HSE06@PBE predicts that aluminium nitride (uniaxial ε_[11-20] = +2%, ε⊥ = 0) has a calculated bandgap of 5.1 eV. In the lab, unstrained AlN (adamantine, P63mc) shows a band gap of 6.2 eV (300 K). PBEsol predicts that AlIn2N3 (#119) has a Debye temperature derived from elastic moduli of 467.6 K. r2SCAN gives a sheet of Hf2TeSeS2 (+0.5% biaxial strain in its plane) a mean NN distance of 2.616 Å, a thickness excluding van der Waals radii of 3.747 Å, a minimum distance from Se to its nearest neighbors of 2.659 Å and a longest Se–X distance (X = first-shell neighbor) of 2.686 Å. PBE0@PBE predicts that GeSiO4 (I-4) (-1% uniaxial strain along [100]) has a calculated minimum direct energy gap of 7.371 eV. optB88-vdW gives HfTiN (Cmmm) (-1.5% uniaxial strain along [100]) a density of electronic states g(E) within roughly 0.2 eV on either side of the Fermi level of 0.461 states/eV per atom, a strain energy of 3.236 meV per atom and a uniaxial stress (+ tensile, − compressive) of -4.986 GPa. PBE gives ScGa2InN4 (#111) a density of 5.484 g/cm^3, a mean NN distance of 2.030 Å, a unit cell dimension a of 4.716 Å, a length of lattice vector c of 4.835 Å and a ⟨d⟩ from the Sc site to its 4 NNs of 2.092 Å. PBE predicts that gallium bismide (#194) has a mean atomic volume of 27 Å^3/atom. PET-OMat-S+D3(BJ) (machine-learned potential) gives CdCaCl4 (#12) a mean atomic volume of 26 Å^3/atom. MACE-MPA-0 (machine-learned potential) gives ZrTa2CN2 (#6) (remark: without LO-TO splitting) an ω_max(Γ) of 544 cm^-1. r2SCAN+rVV10 predicts that vanadium(IV) sulfide (#164) has a DOS(EF) of 0.790 states/eV per atom and a mean Fermi speed of 3.068 10⁵ m/s. PBEsol gives Zr2HfN3 (#139) (remark: without LO-TO splitting) an ω_max(Γ) of 520 cm^-1. PBEsol gives Ti3Sr2BaO9 (#65) (remark: doubtful: it includes the strain energy of another functional's geometry) an enthalpy of formation of -3.2 eV/atom.